formula & space group & functional & ⟨dNN⟩ (V site, 6-fold coordination) [Å] \\
\hline
Ti2VMoSe8 & Cm & r2SCAN+rVV10 & 2.506 \\
VPtTe4 & P2/m & r2SCAN+D3(BJ) & 2.734 \\
HfVS4 & C2/m & r2SCAN+D3(BJ) & 2.404 \\
VMoFe2As4 & Pm & DFT-r2SCAN & 2.517 \\
HfVPtS6 & Cm & r2SCAN+rVV10 & 2.393 \\
ordered Hf0.5Zr0.5VCN & C2/m & DFT-r2SCAN & 2.161 \\
Hf2VSe4Te2 & Cm & r2SCAN+D3(BJ) & 2.636 \\
VSn2S2Te2Se2 & C2/m & rev-vdW-DF2 & 2.584 \\
VMoSe4 & Cm & r2SCAN+D3(BJ) & 2.476 \\
VSn2S2Se4 & C2/m & r2SCAN+rVV10 & 2.556 \\
VPt4Se10 & C2/m & r2SCAN+rVV10 & 2.534 \\
Li3VO4 & P2/c & DFT-HSE06 & 1.899 \\
CrV2NbN4 & C2/m & DFT-PBEsol & 2.065 \\
GaVO4 & P2/c & DFT-r2SCAN & 1.886 \\
ordered VS0.25Se1.5Te0.25 & Cm & r2SCAN+D3(BJ) & 2.500 \\
VSSe & Cm & r2SCAN+D3(BJ) & 2.420 \\